A Ti<sub>Re</sub> center in Fe<sub>3</sub>Re (space group P6<sub>3</sub>/mmc, no. 194) (1 in 6) was studied in DFT (PBE), where its lattice constant a equals 5.084 Å, its cell parameter along the c axis equals 4.069 Å, its ⟨d⟩ from the doped site to its 12 NNs equals 2.559 Å and its relative change in mean atomic volume equals 0.532 %.

Within vdW-DF-cx, the (11-20) surface of CrAgS<sub>2</sub> (space group R3m, no. 160) (6.9 Å film) is found to have a total magnetic moment per atom of 0.75 Bohr magnetons per atom.

The (010) surface of Fe5Co (space group Cmmm) (4.0 Å film) was studied in DFT (r2SCAN), where its E<sub>vac</sub> − E<sub>F</sub> equals 4.85 eV.

zircon-type BNbO<sub>4</sub> was studied in hybrid DFT (HSE06), where its calculated max. energy gap near E<sub>F</sub> equals 4.414 eV and its calculated E<sub>gap</sub> (HOMO-LUMO) equals 4.414 eV.

cubic AlP was studied in DFT (PBEsol), where its volume equals 20.5 Å^3/atom.

Within PBE+D3(BJ), MoWS<sub>2</sub>Se<sub>2</sub> (space group P3m1, no. 156) (under -1.5% of biaxial strain in the (0001) plane) is found to have a lattice constant a of 3.165 Å and a cell parameter along the c axis of 12.48 Å.

Al<sub>2</sub>GaP<sub>2</sub>As (space group Cm, no. 8) was studied in DFT (r2SCAN) (remark: doubtful), where its CBM effective mass equals 0.35 m₀.

A Bi<sub>Te</sub> center in ZnCd<sub>2</sub>MgTe<sub>4</sub> (space group I-4, no. 82) (6.25% Bi) was studied in DFT (LDA) (remark: doubtful), where its total magnetic moment per cell equals 0.981 Bohr magnetons and its largest on-site spin moment equals 0.411 Bohr magnetons.